Simulation summary

Formula & Symmetry & Method & Remark & ΔH_f [eV/atom] \\
\hline
Pt3Ni2In & P4/mmm & MS0 & doubtful & -0.21 \\
AlGa2Ir3 & #123 & r²SCAN & - & -0.63 \\
In4Na2I3Cl3 & #5 & SCAN & doubtful: it includes the strain energy of another functional's geometry & -1.12 \\
PtHfLi4O6 & #5 & GGA-PBEsol & - & -2.10 \\
HgBeMg2S4 & #160 & AM05 & doubtful: it includes the strain energy of another functional's geometry & -0.85 \\
SrCaHgF6 & Imm2 & SevenNet-0 (machine-learned potential) & - & -3.06 \\
RhCuIr2Ba2B4 & #21 & r²SCAN & - & -0.41 \\
In2AlP2Sb & P3m1 & MACE-MPA-0 (machine-learned potential) & - & -0.18 \\
VZr3C4 & #65 & GGA-PBEsol & - & -0.73 \\
GaAlMn6N2 & #225 & r²SCAN & - & -0.37 \\
NaRbS & #187 & RPA@r2SCAN & - & -1.25 \\
CuPd2V & #139 & GGA-PBEsol & - & -0.21 \\